* InSn<sub>4</sub>Bi intermetallic (space group #12): r²SCAN interband ε2 (3 eV) 9.1, interband ε2 (5 eV) 2.4
* LaY<sub>3</sub>Co<sub>8</sub> intermetallic (space group #160): r²SCAN formation energy -0.03 eV per atom
* beta-MoO<sub>3</sub>: r²SCAN field gradient Vzz (Mo) -9.19 ×10²¹ V/m², field gradient's asymmetry (Mo) 0.79, quadrupole coupling size (Mo) 4.89 MHz, highest NQR line (Mo) 1.34 MHz
* TiCoRuSi (space group F-43m): r2SCAN with spin–orbit coupling orbital moments (spins along c, Co) 0.031 μB, orbital moments (spins along a, Co) 0.029 μB
* ZnIn6Sn (space group C2/m): r²SCAN volume 25.5 Å³ per atom
* lithium ruthenium fluoride LiRuF<sub>6</sub> (space group #148): r²SCAN shear modulus 19.4 GPa, Young's modulus 43.4 GPa, Poisson ratio 0.12, density 3.74 g/cm³, hydrostatic bulk modulus 16.8 GPa, universal anisotropy index 1.2
* Fe<sub>4</sub>Cu<sub>2</sub>CaBa<sub>4</sub>F<sub>28</sub> (space group #5): r2SCAN+U elastic constant (C46) -0.1 GPa
* nickel palladium telluride NiPd<sub>2</sub>Te<sub>2</sub> (space group #72): r²SCAN (remark: metallic, and in good metals electrons carry most of the heat) electronic thermal conductivity by Wiedemann Franz at 300 K 19 W/(m K), bulk over shear modulus 3.59, longitudinal sound speed 3.78 km/s, transverse sound speed 1.70 km/s, mean sound speed 1.92 km/s, Debye temperature 216 K, minimum lattice thermal conductivity 0.57 W/(m K)
* SrRhP<sub>2</sub>O<sub>8</sub> (space group #12): r²SCAN net magnetic moment 0.00 μB per atom
* Co (space group P4132): r²SCAN states at the Fermi level 0.71 per eV per atom
* La6N5S (space group C2/m): r²SCAN width of hyperbolic range 0.00 eV, mean interband ε2 from 800 to 2500 nm 0.73
* indium iridium oxide InIr<sub>2</sub>O<sub>6</sub> (space group #11): HSE06 calculated least direct gap 0.63 eV
* C<sub>13</sub>H<sub>12</sub>Br<sub>2</sub>N<sub>4</sub>OZn (space group #2): r2SCAN+rVV10 nearest neighbours (Zn–Br) 2.40 Å
* MgV5Ru6 (space group Immm): r²SCAN mean Bader basin volume (Mg) 4.6 Å³, mean Bader basin volume (V) 9.4 Å³, mean Bader basin volume (Ru) 18.4 Å³
* 8H-MnBaO<sub>3</sub> (space group #194): r2SCAN+U nearest neighbours (Mn–O) 1.89 Å, nearest neighbours (Ba–O) 2.84 Å
* Ca3Pd4Ge2 (space group C2/m): r²SCAN electrons per atom (filled shells, Pd 4d) 9.5, band centre from the Fermi level (filled shells, Pd 4d) -3.26 eV, electrons per atom (filled shells, Ge 4s) 1.6, band centre from the Fermi level (filled shells, Ge 4s) -8.76 eV, electrons per atom (filled shells, Ge 4p) 3.3, band centre from the Fermi level (filled shells, Ge 4p) -2.96 eV
* cesium iron tin bromide Cs<sub>2</sub>FeSnBr<sub>6</sub> (space group #71): r2SCAN+U+rVV10 shifted to the HSE06 gap refractive index at long wavelengths 2.08, electronic permittivity 4.32, refractive index at 589 nm 2.23, onset of direct absorption at 1 per μm 2.75 eV, calculated onset above band gap 0.12 eV, onset of direct absorption at 10 per μm 2.96 eV
* HoNi2Si2 (space group I4/mmm): r²SCAN (remark: metallic, and in good metals electrons carry most of the heat) electronic thermal conductivity by Wiedemann Franz at 300 K 44 W/(m K), bulk over shear modulus 1.92, longitudinal sound speed 5.74 km/s, transverse sound speed 3.18 km/s, mean sound speed 3.54 km/s, Debye temperature 432 K, minimum lattice thermal conductivity 1.1 W/(m K)
* barium holmium sulfide BaHo<sub>2</sub>S<sub>4</sub> (space group #62): r2SCAN+rVV10 elastic constant (C44) 44.1 GPa, elastic constant (C55) 31.3 GPa, elastic constant (C66) 37.5 GPa
* Cr<sub>3</sub>Ti<sub>4</sub>P<sub>6</sub>O<sub>24</sub> (space group #2): r2SCAN+U elastic constant (C11) 335 GPa, elastic constant (C12) 74.0 GPa, elastic constant (C13) 66.2 GPa, elastic constant (C22) 207 GPa, elastic constant (C23) 90.5 GPa, elastic constant (C33) 154 GPa
* GdY2PdPt2In3 (space group Amm2): r²SCAN states at the Fermi level 0.69 per eV per atom
* Y<sub>3</sub>GeC (space group #62): r²SCAN volume 22.4 Å³ per atom
* BaRhSn<sub>3</sub> intermetallic (space group #107): r²SCAN electrons per atom (filled shells, Sn 5p) 2.8, band centre from the Fermi level (filled shells, Sn 5p) -2.62 eV
* CaWON2 (space group Pmc21): r²SCAN mean Bader charge (Ca) 1.58 e, mean Bader charge (W) 2.68 e, mean Bader charge (O) -1.29 e, mean Bader charge (N) -1.48 e
* nickel chromium tin oxide Ni<sub>2</sub>CrSnO<sub>6</sub> (space group #146): r2SCAN+U calculated band gap with spin-orbit coupling 0.00 eV
* Ta<sub>4</sub>RhIr<sub>3</sub> intermetallic (space group #47): r²SCAN colour CIELAB (L*) 76, colour CIELAB (a*) -3, colour CIELAB (b*) -6, colour CIELAB (C*) 7
* Sr2Mg3Zn4Al (space group P-4m2): r²SCAN reflectance (450 nm) 58 %, reflectance (550 nm) 61 %, reflectance (633 nm) 67 %, reflectance (650 nm) 67 %
* BaRhSb2 (space group Cmcm): r2SCAN+rVV10 mean Bader basin volume (Ba) 26.8 Å³, mean Bader basin volume (Rh) 21.9 Å³, mean Bader basin volume (Sb) 29.7 Å³
* G-type Ce<sub>2</sub>Si<sub>2</sub>O<sub>7</sub>: r2SCAN+U electrons per atom (filled shells, O 2p) 5.0, band centre from the valence band top (filled shells, O 2p) -4.86 eV
* zirconium gold carbide Zr<sub>3</sub>AuC<sub>2</sub> (space group #194): r²SCAN reflectance (450 nm) 44 %, reflectance (550 nm) 45 %, reflectance (633 nm) 47 %, reflectance (650 nm) 48 %
* chromium iron boride CrFe<sub>3</sub>B<sub>2</sub> (space group #42): r²SCAN mean spins with what they induce (Cr) 0.55 μB
* Y<sub>2</sub>NiIr<sub>2</sub> intermetallic (space group #71): r²SCAN (remark: metallic, and in good metals electrons carry most of the heat) bulk over shear modulus 3.44, longitudinal sound speed 4.32 km/s, transverse sound speed 1.98 km/s, mean sound speed 2.23 km/s, Debye temperature 248 K, minimum lattice thermal conductivity 0.64 W/(m K)